Relaxed structures from a DFT study of P on Al's site in Al8SbAs7 (F-43m)

They can include metastable forms and reference structures, such as a clean host or a free molecule. Learned potentials proposed many of the starting structures, and made any amorphous part.

A periodic cell (Al31As28PSb4, charge +1, net moment 1 μB), relaxed in DD-RSH-CAM with forces of up to 0.13 eV/Å left:
64
Lattice="0 11.485 0 -11.485 0 0 0 0 11.485" pbc="T T T"
Sb -11.45 0.031 0.02
As -8.643 2.845 0.02
As -2.891 2.883 0.012
Sb -5.762 5.735 0
As -0.02 5.76 0
As -8.614 8.601 0.008
As -2.862 8.639 0.002
As -5.737 11.479 0.002
Al -4.32 1.431 1.435
Al -1.477 4.349 1.41
Al -10.065 7.171 1.433
Al -7.147 10.016 1.403
P -9.993 1.488 1.506
Al -7.247 4.254 1.539
Al -4.258 7.242 1.505
Al -1.495 9.999 1.542
As -0.051 2.93 2.849
As -8.582 11.461 2.823
As -2.89 0.012 2.88
As -5.732 2.876 2.874
As -2.887 5.749 2.88
As -8.623 5.767 2.879
As -11.483 8.606 2.88
As -5.751 8.612 2.88
Al -7.24 1.513 4.24
Al -9.991 4.266 4.247
Al -1.454 1.425 4.315
Al -4.32 4.321 4.321
Al -7.179 7.179 4.322
Al -1.514 7.24 4.26
Al -10.074 10.048 4.31
Al -4.261 9.986 4.259
Sb -5.763 0 5.735
As -0.003 0.009 5.733
As -8.628 2.874 5.735
As -2.885 2.874 5.742
Sb -0.018 5.741 5.741
As -8.626 8.619 5.737
As -5.752 5.746 5.752
As -2.878 8.623 5.763
Al -10.06 1.433 7.166
Al -4.262 1.481 7.248
Al -7.189 4.311 7.171
Al -1.513 4.256 7.24
Al -10.012 7.237 7.247
Al -4.319 7.176 7.181
Al -7.239 9.984 7.234
Al -1.435 10.066 7.179
As -8.619 0.008 8.599
As -2.85 0.007 8.639
As -11.483 2.879 8.601
As -5.771 2.874 8.622
As -8.627 5.724 8.625
As -2.879 5.757 8.622
As -5.738 8.618 8.619
As -0.011 8.643 8.632
Al -7.175 1.388 10.05
Al -1.491 1.546 10.006
Al -4.263 4.253 9.989
Al -7.241 7.231 9.984
Al -9.952 9.992 9.995
Al -10.105 4.316 10.058
Al -1.442 7.19 10.054
Al -4.307 10.058 10.052
